Computed values

Within DFT-HSE06, Pt substituting for Ir in MgYIr4 (space group F-43m) (3.12% Pt) is found to have a near-Fermi-level density of states (DOS, window half-width ≈ 0.4 eV) of 0.599 states/eV per atom.
Ta2Mo (space group P4/mmm) was studied in DFT-r2SCAN, where its near-Fermi-level density of states (DOS, window half-width ≈ 0.4 eV) equals 0.914 states/eV per atom.
Within r2SCAN+D3(BJ), tantalum on the tungsten site in SrWGaO5 (space group C2/c) (1 in 4) is found to have a near-Fermi-level density of states (DOS, window half-width ≈ 0.4 eV) of 0.262 states/eV per atom.
Pd6S (space group P-31c) was studied in N12, where its near-Fermi-level density of states (DOS, window half-width ≈ 0.4 eV) equals 0.674 states/eV per atom.